Calculated properties

BaSiO2S [P4/mmm]
functional: MACE-MPA-0 (machine-learned potential)
formation energy: -1.7 eV/atom

tetragonal Ba₃O₅Ti [I4/mcm]
functional: r2SCAN meta-GGA
formation energy: -3.2 eV/atom

MgMnSe2 [P-4m2]
functional: TPSS
remark: doubtful: it includes the strain energy of another functional's geometry
formation energy: -0.9 eV/atom

monoclinic GaO₅ScSn [P2/m]
functional: DFT (PBEsol)
remark: doubtful: it includes the strain energy of another functional's geometry
formation energy: -2.4 eV/atom

rhombohedral NZn₂ [R-3m]
functional: DFT-LDA
formation energy: 0.0 eV/atom

rock-salt ZnO [Fm-3m]
functional: SevenNet-0 (machine-learned potential)
formation energy: -1.3 eV/atom
observed: ZnO (wurtzite, P63mc): formation enthalpy -350 kJ/mol (300 K)

rhombohedral zinc germanium nitride (ZnGeN₂) [R3m]
functional: DFT (PBE)
remark: doubtful: it includes the strain energy of another functional's geometry
formation energy: -0.1 eV/atom

beta-aluminium fluoride
functional: DFT (PBEsol)
remark: doubtful: it includes the strain energy of another functional's geometry
formation energy: -3.5 eV/atom
observed: AlF3 (R-3c): formation enthalpy -1504 kJ/mol (298 K)

orthorhombic NbS₈TaW₂ [Pmm2]
functional: DFT-LDA
formation energy: -1.1 eV/atom

Ag3CuNi2Sn2 [Pm]
functional: DFT (PBEsol)
formation energy: 0.0 eV/atom

monoclinic Hf₂N₄Si [Pm]
functional: DFT (PBEsol)
formation energy: -1.4 eV/atom

KLaHf2O6 [Amm2]
functional: DFT (PBE)
remark: doubtful: it includes the strain energy of another functional's geometry
formation energy: -3.3 eV/atom

cubic tantalum dioxide (TaO₂) [Pa-3]
functional: revPBE
remark: doubtful: it includes the strain energy of another functional's geometry
formation energy: -2.1 eV/atom

rhombohedral AlGa₂In₂Sb₅ [R3m]
functional: PET-OMat-S (machine-learned potential)
formation energy: -0.1 eV/atom

tetragonal Co₁₁Nb₅ [P4mm]
functional: DFT (PBEsol)
formation energy: -0.1 eV/atom

orthorhombic MoO₆Te [Pmn2₁]
functional: rev-vdW-DF2
formation energy: -1.4 eV/atom

tetragonal MnNi₅Pt₆ [P4/mmm]
functional: DFT (PBE)
formation energy: -0.1 eV/atom

Ca3CdF8 [Cmmm]
functional: AM05
formation energy: -3.6 eV/atom

trigonal C₃Ge₃Sn₂V₄ [P3m1]
functional: DFT-LDA
formation energy: 0.6 eV/atom

trigonal CPb₂SeTe₅ [P3m1]
functional: DFT (PBE)
remark: doubtful: it includes the strain energy of another functional's geometry
formation energy: 0.4 eV/atom

YSc2InN4 [Pmmm]
functional: MACE-MPA-0 (machine-learned potential)
formation energy: -1.3 eV/atom

tetragonal O₅VW [I4mm]
functional: DFT (PBE)
remark: doubtful: it includes the strain energy of another functional's geometry
formation energy: -2.2 eV/atom

orthorhombic ordered NiGe₀.₂₅Si₀.₇₅ [Cmc2₁]
functional: r2SCAN meta-GGA
remark: doubtful: it includes the strain energy of another functional's geometry
formation energy: -0.4 eV/atom

orthorhombic tin monoxide (SnO) [Pmn2₁]
functional: SevenNet-0 (machine-learned potential)
remark: doubtful: it includes the strain energy of another functional's geometry
formation energy: -1.2 eV/atom
observed: SnO (P4/nmm): formation enthalpy -285.8 kJ/mol, or -1.481 eV/atom (298 K)